We ran PBEsol against the same mixture on NbAl4 (space group P4/nmm) (compare: mixture) and found that its PBEsol energy relative to the mixture of competing phases is 27 meV per atom. We ran PBEsol against the same mixture on SrCuAs (space group P6_3/mmc) (compare: mixture) and found that its PBEsol energy relative to the mixture of competing phases is -91 meV per atom. We ran PBEsol against the same mixture on RhIr3S6 (space group R3) (compare: mixture) and found that its PBEsol energy relative to the mixture of competing phases is 9 meV per atom. We ran PBEsol against the same mixture on AlOF (space group Pmmn) (compare: mixture) and found that its PBEsol energy relative to the mixture of competing phases is 52 meV per atom. When ScPt2Al (space group Fm-3m) (compare: mixture) is calculated with PBEsol against the same mixture, the PBEsol energy relative to the mixture of competing phases is 60 meV per atom. We ran PBEsol against the same mixture on LaYO3 (space group R3c) (compare: mixture) and found that its PBEsol energy relative to the mixture of competing phases is 34 meV per atom. We ran PBEsol against the same mixture on TiP2 (space group Pnma) (compare: mixture) and found that its PBEsol energy relative to the mixture of competing phases is -111 meV per atom. We ran PBEsol against the same mixture on Tl2PtI6 (space group P4/mnc) (compare: mixture) and found that its PBEsol energy relative to the mixture of competing phases is -27 meV per atom. When CaSm4Ni2B6 (space group R-3m) (compare: mixture) is calculated with PBEsol against the same mixture, the PBEsol energy relative to the mixture of competing phases is 24 meV per atom. When Cu2TeS3 (space group Cm) (compare: mixture) is calculated with PBEsol against the same mixture, the PBEsol energy relative to the mixture of competing phases is 55 meV per atom. We ran PBEsol against the same mixture on tetragonal Cu3AsS4 (compare: mixture) and found that its PBEsol energy relative to the mixture of competing phases is 25 meV per atom. When Mg2Cu2ZnSi (space group Cmcm) (compare: mixture) is calculated with PBEsol against the same mixture, the PBEsol energy relative to the mixture of competing phases is 4 meV per atom. When BaBiAlS4 (space group P2_1/c) (compare: mixture) is calculated with PBEsol against the same mixture, the PBEsol energy relative to the mixture of competing phases is 43 meV per atom. We ran PBEsol against the same mixture on YAlB4 (space group Cmmm) (compare: mixture) and found that its PBEsol energy relative to the mixture of competing phases is -11 meV per atom. When LiSrVO4 (space group P2_1/c) (compare: mixture) is calculated with PBEsol against the same mixture, the PBEsol energy relative to the mixture of competing phases is 13 meV per atom. When FeNiSi (space group P6_3/mmc) (compare: mixture) is calculated with PBEsol against the same mixture, the PBEsol energy relative to the mixture of competing phases is 62 meV per atom. When Hf3GeO8 (space group Pca2_1) (compare: mixture) is calculated with PBEsol against the same mixture, the PBEsol energy relative to the mixture of competing phases is 37 meV per atom. When PbZrO3 (space group R3c) (compare: mixture) is calculated with PBEsol against the same mixture, the PBEsol energy relative to the mixture of competing phases is 27 meV per atom. We ran PBEsol against the same mixture on Cs2Li5Zn2Cl11 (space group R3) (compare: mixture) and found that its PBEsol energy relative to the mixture of competing phases is 32 meV per atom. When Hf3Ni3Sb4 (space group I-43d) (compare: mixture) is calculated with PBEsol against the same mixture, the PBEsol energy relative to the mixture of competing phases is -11 meV per atom. We ran PBEsol against the same mixture on Ba3Ge7S17 (space group P1) (compare: mixture) and found that its PBEsol energy relative to the mixture of competing phases is 34 meV per atom. We ran PBEsol against the same mixture on LaRh3B2 (space group P6/mmm) (compare: mixture) and found that its PBEsol energy relative to the mixture of competing phases is -6 meV per atom. We ran PBEsol against the same mixture on TaSCl3 (space group P-1) (compare: mixture) and found that its PBEsol energy relative to the mixture of competing phases is 31 meV per atom. When PmMg14SnBi9 (space group P-1) (compare: mixture) is calculated with PBEsol against the same mixture, the PBEsol energy relative to the mixture of competing phases is 41 meV per atom.